First-principles data

We ran DFT (r2SCAN) on an isolated Co solute atom in BaNi9As5 [P6_3/mmc, No. 194] (remark: it replaces Ni; with a chemical potential of -0.41 eV for the replaced atom) and found that its enthalpy of solution from the pure element is 0.05 eV.
We ran DFT (r2SCAN) on an isolated Cu solute atom in LaRhSn2 [Cmcm, No. 63] (remark: it replaces Rh; with a chemical potential of -1.02 eV for the replaced atom) and found that its enthalpy of solution from the pure element is -0.15 eV.
We ran r²SCAN+rVV10 on a dilute strontium atom occupying a tin lattice site in tetragonal tin monoxide (remark: with a chemical potential of 0.0 eV for the replaced atom) and found that its enthalpy of solution from the pure element is -3.14 eV.
When an isolated Si solute atom in gamma-Cu9In4 is calculated with DFT (r2SCAN) (remark: it replaces In; with a chemical potential of -0.12 eV for the replaced atom), the enthalpy of solution from the pure element is -0.22 eV.
When a dilute boron atom occupying a germanium lattice site in BaRu2Ge2 [Fddd, No. 70] is calculated with DFT (r2SCAN) (remark: with a chemical potential of -1.17 eV for the replaced atom), the enthalpy of solution from the pure element is 0.00 eV.
When an isolated Cu solute atom in distrontium rhodate (Sr2RhO4) [I4/mmm, No. 139] is calculated with DFT (r2SCAN) (remark: it replaces Rh; with a chemical potential of -1.28 eV for the replaced atom), the enthalpy of solution from the pure element is -0.50 eV.
We ran DFT (r2SCAN) on an isolated Hf solute atom in D019 WCo3 [P6_3/mmc, No. 194] (remark: it replaces W; with a chemical potential of 0.0 eV for the replaced atom) and found that its enthalpy of solution from the pure element is -0.63 eV.
We ran DFT (r2SCAN) on a dilute boron atom occupying a germanium lattice site in Sc5Ge4 [Pnma, No. 62] (remark: with a chemical potential of -0.87 eV for the replaced atom) and found that its enthalpy of solution from the pure element is 0.98 eV.